Calculated properties

gas-phase dissociation AlMe3(thf)⁺ → AlMe2(thf)⁺ + CH3, thf: tetrahydrofuran by ωB97M-V//ωB97X-D3(BJ) (remark: not checked against measurements) → energy change on dissociation at 0 K 0.46 eV
CH adsorbate on Rh(211) by r2SCAN+rVV10//rev-vdW-DF2 (remark: the same calculation in rev-vdW-DF2 missed its lab check; the slab's lower magnetic state isn't used) → ΔE_form (ref. CH₄(g) and H₂(g)) 0.50 eV
HfZrO₄ (space group Pc), copper atom occupying a hafnium lattice site (Cu_Hf), polar orthorhombic phase, Hf and Zr in alternate (001) planes, charge +1, spin 2, about C1 symmetry, nucleus: Zr with 7 O at 2.04 to 2.30 Å, 3.62 Å from the atom with the most spin by PBEsol on HSE06 geometries (remark: hardly checked against measurements for such a metal; this charge is never the stable one; a lower, rearranged state exists; not a gapped ground state in this method; the isotropic part is numerically unsure by about 3 MHz; the isotropic part lacks core polarization) → a_iso(⁹¹Zr) -2.70 MHz
elementary step cyclo[C(CC)CCHCHCHCH]* + O* -> cyclo[C(CC)CCCHCHCH]* + OH* on the Ru(101̄5) surface by rev-vdW-DF2 → length of the breaking C-H bond in the transition state 1.52 Å, hydrogen-oxygen distance in the activated complex (bond being formed) 1.30 Å, ν_imag of the transition state (magnitude, slab frozen) 1678 cm-1, net Bader charge of the adsorbate at the transition state -2.09 e, zero-point energy correction to the forward activation energy -0.18 eV